{"formula": "ScGeTe3", "sg": "R-3", "xc": "r2SCAN+D4", "crystallographic density Dx [g/cm^3]": 5.29, "energy relative to the most stable decomposition products [meV/atom]": -36}
{"formula": "Nb5Se4", "sg": "I4/m, no. 87", "xc": "r2SCAN+rVV10", "crystallographic density Dx [g/cm^3]": 7.69, "energy relative to the most stable decomposition products [meV/atom]": 1, "E_coh [eV/atom]": 5.78, "DOS at EF [per eV per atom]": 0.52}
{"formula": "La2NI2Cl", "sg": "Ibam", "xc": "DFT (r2SCAN)", "crystallographic density Dx [g/cm^3]": 5.25, "energy relative to the most stable decomposition products [meV/atom]": -30, "E_coh [eV/atom]": 4.86}
{"formula": "Sc2Pt", "sg": "Pnma, no. 62", "xc": "DFT (r2SCAN)", "crystallographic density Dx [g/cm^3]": 7.75, "energy relative to the most stable decomposition products [meV/atom]": -56, "E_coh [eV/atom]": 5.63, "DOS at EF [per eV per atom]": 0.96}
{"formula": "DyTaN2", "sg": "P6_3/mmc, no. 194", "xc": "DFT (r2SCAN)", "crystallographic density Dx [g/cm^3]": 12.81, "energy relative to the most stable decomposition products [meV/atom]": 14, "DOS at EF [per eV per atom]": 0.02}
{"formula": "Sr2Ga2I", "sg": "R-3m, no. 166", "xc": "DFT (r2SCAN)", "crystallographic density Dx [g/cm^3]": 4.77, "energy relative to the most stable decomposition products [meV/atom]": -61, "E_coh [eV/atom]": 3.14, "DOS at EF [per eV per atom]": 0.26}
{"formula": "Li3HgCd2Sb3", "sg": "I-4m2, no. 119", "xc": "DFT (r2SCAN)", "crystallographic density Dx [g/cm^3]": 6.01, "energy relative to the most stable decomposition products [meV/atom]": 9, "E_coh [eV/atom]": 2.09}
{"formula": "K7Sr2P", "sg": "P-3m1, no. 164", "xc": "DFT (r2SCAN)", "crystallographic density Dx [g/cm^3]": 1.25, "energy relative to the most stable decomposition products [meV/atom]": 22, "E_coh [eV/atom]": 1.59, "DOS at EF [per eV per atom]": 0.63}
{"formula": "IrSn", "sg": "P2_13, no. 198", "xc": "DFT (PBEsol)", "crystallographic density Dx [g/cm^3]": 15.01, "DOS at EF [per eV per atom]": 0.17}
{"formula": "LiHBrCl", "sg": "Pmn21", "xc": "DFT (r2SCAN)", "crystallographic density Dx [g/cm^3]": 2.67, "energy relative to the most stable decomposition products [meV/atom]": 24, "E_coh [eV/atom]": 2.78}
{"formula": "FeAsS", "sg": "P21212", "xc": "DFT (r2SCAN)", "crystallographic density Dx [g/cm^3]": 6.29, "energy relative to the most stable decomposition products [meV/atom]": 95, "E_coh [eV/atom]": 3.77, "experiment": "FeAsS (arsenopyrite, P21/c): density = 6.1 g/cm³ (specific gravity)"}
{"formula": "RbPbSnH", "sg": "P3m1, no. 156", "xc": "r2SCAN+rVV10", "crystallographic density Dx [g/cm^3]": 5.62, "E_coh [eV/atom]": 2.63}